Calculated properties

crystal & symmetry & system & functional & remark & result \\
\hline
hexagonal lanthanum sesquioxide & No. 164 & defect pair of N replacing O and Al replacing La, charge -1, at a 4-fold site of O, C1 but nearly Cs symmetry, local vibrational mode: the highest of 4, shared by the defect's Al and N & r²SCAN & - & fractional contribution of the defect's nitrogen atom to the kinetic energy of the mode 0.72; fractional contribution of the defect's aluminum atom to the kinetic energy of the mode 0.21; squared amplitude of the normalised mass-weighted eigenvector on one O atom at a distance of 1.84 Å from the defect Al 0.03; vibration angle of the defect's N atom with respect to the c-axis 78 ° \\
beta-carborundum & - & N interstitial, 3C polytype, charge -1, C1 symmetry, local vibrational mode: the 2nd highest of 2, mostly of atoms other than the defect's N & r²SCAN & may lie within the host's longitudinal optical band & fraction of the mode's kinetic energy on a C atom 1.43 Å from the defect's N atom 0.59; mode KE fraction on one nearby Si 0.09; fractional contribution of the defect's nitrogen atom to the kinetic energy of the mode 0.08; fraction of the mode's kinetic energy on a Si atom 1.61 Å from the defect's N atom 0.05 \\
zinc-blende indium monophosphide & - & defect pair of Si replacing In and Mg replacing In, charge 0, Cs symmetry, local vibrational mode: the 6th highest of 12 found about its light atoms & r²SCAN & further local modes may be missing; may lie within the host's longitudinal optical band & fractional contribution of the defect's magnesium atom to the kinetic energy of the mode 0.16; fraction of the mode's kinetic energy on a P atom 2.28 Å from the defect's Si atom 0.12; fraction of the mode's kinetic energy on a nearby P atom (larger contribution of 2 such atoms) 0.11; squared amplitude of the normalized mass-weighted eigenvector on a nearby P atom (smaller value of 2 such atoms) 0.10; fraction of the mode's kinetic energy on a P atom 2.31 Å from the defect's Si atom 0.09; fraction of the mode's kinetic energy on a P atom 2.54 Å from the defect's Mg atom 0.06 \\
zinc-blende gallium monoarsenide & No. 216 & defect pair of a H interstitial and S replacing As, charge 0, C3v symmetry, local vibrational mode: the 4th highest of 4, 2-fold degenerate & r²SCAN & may lie within the host's longitudinal optical band & fraction of the mode's kinetic energy on a Ga atom 1.61 Å from the defect's H atom 0.24; fractional contribution of the defect's sulfur atom to the kinetic energy of the mode 0.22; fraction of the mode's kinetic energy on a nearby As atom (largest contribution among 3 such atoms) 0.11; modal KE fraction (nearby As, 2nd highest value of 3) 0.10; mode kinetic energy fraction on the 3rd-largest contributor of 3 nearby As atoms 0.10 \\
quartz-type germanium(IV) oxide & - & defect pair of Y replacing Ge and Si replacing Ge, charge -1, C1 symmetry, local vibrational mode: the 2nd highest of 7, in a phonon gap & r²SCAN & the structure may be metastable in r2SCAN & fractional contribution of the defect's silicon atom to the kinetic energy of the mode 0.27; squared amplitude of the normalised mass-weighted eigenvector on one O atom at a distance of 1.65 Å from the defect Si 0.27; proportion of the vibrational mode's kinetic energy carried by an O neighbour 1.64 Å away from the Si of the defect (greater share of 2 such neighbours) 0.21; mode KE fraction on one nearby Ge 0.07; fraction of the mode's kinetic energy on an O atom 1.64 Å from the defect's Si (smaller fraction of 2 such atoms) 0.06; vibration angle of the defect's Si atom with respect to the c-axis 60 ° \\
wurtzite GaN & P63mc & S on N's site next to interstitial F, charge 0, Cs symmetry, local vibrational mode: the 6th highest of 7, in a phonon gap & r²SCAN & - & fractional contribution of the defect's fluorine atom to the kinetic energy of the mode 0.32; squared amplitude of the normalised mass-weighted eigenvector on one S atom at a distance of 2.35 Å from the defect F 0.24; fraction of the mode's kinetic energy on a Ga atom 2.06 Å from the defect's F atom 0.12; fraction of the mode's kinetic energy on a Ga atom 1.98 Å from the defect's F atom (larger fraction of 2 such atoms) 0.06; lower of the kinetic energy distribution (KED) fractions for the 2 gallium atoms 1.98 Å from the defect's fluorine 0.06; vibration angle of the defect's F atom with respect to the c-axis 19 ° \\
cubic yttrium sesquioxide & - & defect pair of Si replacing Y and F replacing O, charge 0, C1 symmetry, local vibrational mode: the 2nd highest of 3 & r²SCAN & - & fractional contribution of the defect's silicon atom to the kinetic energy of the mode 0.39; proportion of the vibrational mode's kinetic energy carried by an O neighbour 1.70 Å away from the Si of the defect (greater share of 2 such neighbours) 0.25; fraction of the mode's kinetic energy on an O atom 1.70 Å from the defect's Si (smaller fraction of 2 such atoms) 0.24; squared amplitude of the normalised mass-weighted eigenvector on one O atom at a distance of 1.71 Å from the defect Si 0.04; tilt of the defect Si atom's oscillation direction away from ⟨110⟩ 15 ° \\